DFT results

Formula	Symmetry	Functional	Remark	Formation energy [eV/atom]
ScGa2AlN4	Pm	LDA	-	-1.3
NiBiSe	P2_13	PBEsol	-	-0.3
Sc5PSe4	I4/m	HSE06	doubtful: it includes the strain energy of another functional's geometry	-1.8
Al3Ga3S6Te2Se	Cm	HSE06	-	-0.8